| Formula | Space group | Theory | E_form(RPA) of the compound, normalized to one Sr atom [eV] |
|---|---|---|---|
| Sb1 Sr2 | I4/mmm, tetragonal | derived from the RPA on formation and cohesion (on PBEsol's orbitals) | -1.46 |